Formula; Space group; Case; Theory; Remark; Result
MoSeTe; -; free-standing 2D crystal, bilayer, 0° twist, Te atop Se; DFT-r2SCAN; doubtful; electron affinity 4.9 eV
ordered Sc₀.₅In₀.₅N; P3m1; (2+2) SL; DFT-PBEsol; -; average electron effective mass 0.20 m₀
ordered Cd₀.₇₅Zn₀.₂₅Te₀.₂₅S₀.₂₅Se₀.₅; Pm; (3+3) SL; DFT-PBEsol; doubtful: the cells may differ in a second way, such as a distortion that only some of them made, so their differences needn't come from the stated change; computed electronic band gap 0.4 eV
KSnP; P6₃mc; -; DFT-r2SCAN; -; cell volume per atom 30 Å3/atom